First-principles data

Crystal, Space group, Case, Theory, Remark, Result
VFe3N, P4/mmm, "under biaxial strain of -1.5% in the (110) plane, other dimensions fixed", GGA-PBEsol, doubtful, N(E) within ~0.2 eV of EF 0.910 states/eV per atom; electron spin polarization in an energy window around EF 4.89 %; largest single-site spin moment (m_max) 2.191 Bohr magnetons; strain energy Es 8.723 meV atom⁻¹; average in-plane stress (tensile positive) -9.615 GPa
Au3Cu4, Imm2, +2% (001) biaxial strain, GGA-PBE, -, N(E) within ~0.2 eV of EF 0.286 states/eV per atom
rock-salt tin antimonide, Fm-3m, +2.4% (001) biaxial strain, LDA (VWN), -, N(E) within ~0.2 eV of EF 0.491 states/eV per atom; Fermi-surface average of vF 12.76 10⁵ m/s
AuGaS2, P3m1, -, r²SCAN, -, N(E) within ~0.2 eV of EF 0.130 states/eV per atom
C54 TiSi2, Fddd, +1% biaxial strain in the (001) plane, GGA-PBEsol, -, N(E) within ~0.2 eV of EF 0.364 states/eV per atom; strain energy Es 2.746 meV atom⁻¹; average in-plane stress (tensile positive) 3.241 GPa
La2Co3, Cmce, "under biaxial strain of +2% in the (001) plane, other dimensions fixed", GGA-PBEsol, -, N(E) within ~0.2 eV of EF 1.031 states/eV per atom; electron spin polarization in an energy window around EF -31.48 %; average in-plane stress (tensile positive) 3.337 GPa
Ba2ZrVS6, P-3m1, -1.5% (11-20) biaxial strain, GGA-PBE, doubtful, N(E) within ~0.2 eV of EF 0.322 states/eV per atom; electron spin polarization in an energy window around EF 50.03 %
FeSe, P4/nmm, -, LDA, doubtful, N(E) within ~0.2 eV of EF 0.697 states/eV per atom; Fermi-surface average of vF 2.683 10⁵ m/s
ThV2H2, P6/mmm, on the lattice of ThCu2H2, optB86b-vdW, -, N(E) within ~0.2 eV of EF 0.980 states/eV per atom
PdAg2Cu3Sn2, Pm, +4.5% shear strain between [010] and [001], r²SCAN, -, N(E) within ~0.2 eV of EF 0.288 states/eV per atom; strain energy Es 3.715 meV atom⁻¹; τ 1.628 GPa
Ga2NP, P3m1, -, RPBE, -, N(E) within ~0.2 eV of EF 0.083 states/eV per atom
MnAsTe3, C2/m, -, r2SCAN+rVV10, -, N(E) within ~0.2 eV of EF 0.306 states/eV per atom; largest single-site spin moment (m_max) 3.384 Bohr magnetons